| Compound | Symmetry | Case | Method | Remark | Result | experiment |
|---|---|---|---|---|---|---|
| As2In4PSb | P-42m | - | PET-OMAD-S (machine-learned potential) | - | c44 32.72 GPa; ν_VRH 0.298; theoretical Vickers hardness (Hv, empirical model) 3.673 GPa; longitudinal sound speed in the polycrystalline material 3.939 km/s; polycrystalline transverse sound velocity 2.112 km/s; θD^el 228.6 K | - |
| Mn6MoPt3W2 | C2/m | - | r²SCAN | doubtful: it includes the strain energy of another functional's geometry | formation energy -0.05 eV per atom | - |
| AuC2Cs | P42/mmc | - | r2SCAN-L | - | effective mass of electrons 0.38 mₑ | - |
| GaSiTi6 | P-6m2 | - | PBEsol | without LO-TO splitting | highest-frequency Γ mode without LO–TO splitting 301 cm-1 | - |
| Zn2OS | Pmmn | - | r2SCAN+rVV10 | - | directional harmonic mean hole mass ⟨1/mh*⟩⁻¹ 0.589 mₑ | - |
| Mo8NbTa | Cmmm | -1% biaxial strain in the (001) plane | HSE06 | - | DOS within ~0.2 eV of EF 0.353 states/eV per atom; strain energy 4.473 meV atom⁻¹; half-trace of the in-plane stress tensor (compression negative) -4.519 GPa | - |
| Ca2GeHg | Fm-3m | - | r2SCAN-L | - | formation energy -0.61 eV per atom | - |
| As4Ga3In2Sb | R3m | - | r²SCAN | - | atomic volume 26.3 A^3/atom | - |
| Ga3N6Sc2Y | P-3m1 | - | r²SCAN | - | effective mass of electrons 0.34 mₑ | - |
| Ag4Zn2InGa | Cmmm | -0.75% uniaxial strain along [001] | PET-MAD-S 1.6 (machine-learned potential) | - | atomic volume 17.1 A^3/atom | - |
| chalcopyrite AgAlS2 | I-42d | +1.2% biaxial strain in the (001) plane | r²SCAN | - | cell parameter a 5.792 Å; unit-cell edge length c 10.15 Å; density 3.880 g cm⁻³; mean distance to the closest neighbouring atom 2.339 Å; shortest Ag–X distance (X in the first shell) 2.578 Å; longest Ag–neighbour distance in the first coordination sphere 2.578 Å | unstrained AgAlS2 (chalcopyrite, I-42d): a = 5.707, c = 10.28 Å (298 K), density = 3.94 g/cm³ |
| Cd6PbTe7 | R3m | - | vdW-DF-cx | - | calculated electronic band gap 0.78 eV | - |